First-principles data

r2SCAN predicts that Mo on Al's site in a stack of amorphous Al2O3 between Mo(110) electrodes with 6.2 more O per nm² (distance to the outermost electrode plane 9.5 Å, interface 2, in am-Al2O3, coordination 4 O, sheet density 8.9×10¹³ cm⁻²) (remark: one site in one model) has a charge state at the electrode's Fermi level of 0.00 e, a number of Bader electrons that the electrode gains from the defect of -0.02, a Bader charge of the Mo atom of 1.80 e and a length of the Mo atom's shortest bond, to O of 1.92 Å.
HSE06 predicts that N on O's site in a stack of monoclinic HfO2(010) between W(110) electrodes with 5.6 more O per nm² (9.0 Å from the electrode's outer plane at interface 1, in the monoclinic HfO2, at a site bonded to 3 Hf, 9.4×10¹³ per cm²) (remark: one site in one model; the defect moves or rebonds away from this site) has a charge state at the electrode's Fermi level of -1 e, a number of Bader electrons that the electrode gains from the defect of -0.42, a length of the N atom's shortest bond, to Hf of 2 Å and a Bader charge of the N atom of -1.70 e.
r2SCAN predicts that an O-site vacancy in a stack of orthorhombic Hf0.5Zr0.5O2 between two TiN(111) contacts with O added at an areal density of 5.6 nm⁻² (in orthorhombic Hf0.5Zr0.5O2, 6.3 Å from the outermost electrode plane at interface 1, site coordinated by 2 Hf and 2 Zr, 6.3×10¹³ cm⁻²) (remark: one site in one model; the oxide holds a little charge at the Fermi level) has a charge state at the electrode's Fermi level of -2 e.
LAK predicts that O interstitial in an amorphous Al2O3 stack between TaN(001) electrodes with 4.8 nm⁻² excess O (8.8 Å from the electrode's outermost atomic layer at interface 2, in the amorphous Al2O3, 8.0×10¹³ cm⁻²) (remark: one site in one model) has a charge state at the electrode's Fermi level of -2 e, a number of Bader electrons that the electrode gains from the defect of -0.80 and a Bader charge of the O atom of -1.74 e.
LAK predicts that H interstitial in a stack of amorphous Al2O3 between two TiN(001) electrodes with 5.2 more O per nm² (8.4 Å from the electrode's outermost atomic layer at interface 1, in the amorphous Al2O3, 8.6×10¹³ cm⁻²) (remark: one site in one model) has a charge state at the electrode's Fermi level of 1 e, a number of Bader electrons that the electrode gains from the defect of 0.38 and a Bader charge of the H atom of 0.62 e.
HSE06 gives interstitial H in a stack of amorphous Al2O3 between W(110) electrodes with 6.2 more O per nm² (8.6 Å from the electrode's outer plane at interface 1, in the amorphous Al2O3, 8.8×10¹³ per cm²) (remark: one site in one model) a charge state at the electrode's Fermi level of -1 e, a number of Bader electrons that the electrode gains from the defect of -0.47, a length of the H atom's shortest bond, to Al of 1.6 Å and a Bader charge of the H atom of -0.75 e.
LAK gives H interstitial in a stack of amorphous HfO2 between two TiN(001) electrodes with 5.2 more O per nm² (6.1 Å from the electrode's outermost atomic layer at interface 1, in the amorphous HfO2, 8.6×10¹³ cm⁻²) (remark: one site in one model) a charge state at the electrode's Fermi level of 1 e, a number of Bader electrons that the electrode gains from the defect of 0.47 and a Bader charge of the H atom of 0.63 e.
LAK predicts that F on O's site in a stack of monoclinic ZrO2(010) between TiN(001) electrodes with 5.5 more O per nm² (4.6 Å from the electrode's outer plane at interface 1, in the monoclinic ZrO2, at a site bonded to 3 Zr, 9.2×10¹³ per cm²) (remark: one site in one model) has a charge state at the electrode's Fermi level of 1 e, a number of Bader electrons that the electrode gains from the defect of 0.38 and a Bader charge of the F atom of -0.82 e.
r2SCAN predicts that oxygen vacancy in TiN(001)/a-SiO2/TiN(001) stack (+1.7 O/nm²) (distance to the outermost electrode plane 5.8 Å, interface 1, in am-SiO2, coordination 2 Si, sheet density 8.6×10¹³ cm⁻²) (remark: one site in one model) has a charge state at the electrode's Fermi level of 0.00 e, a number of Bader electrons that the electrode gains from the defect of 0.00 and a shortest distance across the vacancy, Si-Si of 2.42 Å.
LAK gives one N atom replacing O in a Mo(110)/m-HfO2(010)/Mo(110) heterostructure enriched in O by 5.6 atoms/nm² (monoclinic HfO2 region, 7.3 Å away from the last atomic plane of the electrode at interface 1, bonded to 3×Hf, 9.4×10¹³ cm⁻²) (remark: one site in one model) a charge state at the electrode's Fermi level of -1 e, a number of Bader electrons that the electrode gains from the defect of -0.40 and a Bader charge of the N atom of -1.72 e.
HSE06 gives the N_O substitution in the Mo(110)/amorphous SiO2/Mo(110) sandwich containing 1.8 extra O per nm² (distance to the outermost electrode plane 4.7 Å, interface 1, in am-SiO2, coordination 2 Si, sheet density 8.9×10¹³ cm⁻²) (remark: one site in one model) a charge state at the electrode's Fermi level of -1 e, a number of Bader electrons that the electrode gains from the defect of -0.42, a length of the N atom's shortest bond, to Si of 1.6 Å and a Bader charge of the N atom of -2.32 e.
LAK predicts that H interstitial in a stack of amorphous Ta2O5 between two TiN(001) electrodes with 5.2 more O per nm² (10.4 Å from the electrode's outermost atomic layer at interface 2, in the amorphous Ta2O5, 8.6×10¹³ cm⁻²) (remark: one site in one model) has a charge state at the electrode's Fermi level of 1 e, a number of Bader electrons that the electrode gains from the defect of 0.29 and a Bader charge of the H atom of 0.61 e.
LAK gives interstitial H in a stack of amorphous HfO2 and amorphous SiO2 between TiN(001) electrodes with 1.7 more O per nm² (10.4 Å from the electrode's outer plane at interface 2 (with the amorphous SiO2) and 0.5 Å from the boundary between the oxides, in the amorphous SiO2, 8.6×10¹³ per cm²) (remark: one site in one model; the charge is unsure) a charge state at the electrode's Fermi level of -1 e.
r2SCAN predicts that Zr-site Al in an o-phase Hf0.5Zr0.5O2 capacitor with W(001) top and bottom electrodes (interface 2, orthorhombic Hf0.5Zr0.5O2 side, 8.0 Å from the electrode's outermost atomic plane, site with 7 bonds to O, sheet density 7.5×10¹³ cm⁻²) (remark: one site in one model) has a charge state at the electrode's Fermi level of -1 e, a number of Bader electrons that the electrode gains from the defect of -0.22, a Bader charge of the Al atom of 2.60 e and a length of the Al atom's shortest bond, to O of 1.92 Å.
LAK predicts that an O vacancy in a stack of amorphous HfO2 between Pt(111) electrodes (7.5 Å from the electrode's outer plane at interface 1, in the amorphous HfO2, at a site bonded to 4 Hf, 9.9×10¹³ per cm²) (remark: one site in one model; the defect moves or rebonds away from this site; includes another atom's leaving its site; run without spin) has a charge state at the electrode's Fermi level of 2 e and a number of Bader electrons that the electrode gains from the defect of 0.87.
LAK predicts that an O vacancy in a stack of amorphous SiO2 between TaN(001) electrodes with 4.0 more O per nm² (9.9 Å from the electrode's outer plane at interface 2, in the amorphous SiO2, at a site bonded to 2 Si, 8.0×10¹³ per cm²) (remark: one site in one model) has a charge state at the electrode's Fermi level of 0.00 e and a number of Bader electrons that the electrode gains from the defect of 0.03.
LAK gives Al on Hf's site in a stack of monoclinic HfO2(001) between TaN(001) electrodes (8.8 Å from the electrode's outer plane at interface 2, in the monoclinic HfO2, at a site bonded to 7 O, 7.5×10¹³ per cm²) (remark: one site in one model) a charge state at the electrode's Fermi level of -1 e, a number of Bader electrons that the electrode gains from the defect of -0.34 and a Bader charge of the Al atom of 2.60 e.
HSE06 predicts that La at the position of one Hf atom in amorphous HfO2 between Ru(0001) electrodes (distance to the outermost electrode plane 9.4 Å, interface 2, in am-HfO2, coordination 7 O, sheet density 10.5×10¹³ cm⁻²) (remark: one site in one model; run without spin) has a charge state at the electrode's Fermi level of -1 e, a number of Bader electrons that the electrode gains from the defect of -0.40, a length of the La atom's shortest bond, to O of 2.36 Å and a Bader charge of the La atom of 2.24 e.
LAK gives an O vacancy in a stack of amorphous Al2O3 between Pt(111) electrodes (9.0 Å from the electrode's outer plane at interface 2, in the amorphous Al2O3, at a site bonded to 3 Al, 9.9×10¹³ per cm²) (remark: one site in one model; the charge is unsure; run without spin) a charge state at the electrode's Fermi level of 2 e.
LAK gives H in place of O in a stack of (001) monoclinic HfO2 between (001) Ti3AlC electrodes (monoclinic HfO2 region, 8.7 Å away from the last atomic plane of the electrode at interface 1, bonded to 3×Hf, 7.5×10¹³ cm⁻²) (remark: one site in one model) a charge state at the electrode's Fermi level of 1 e.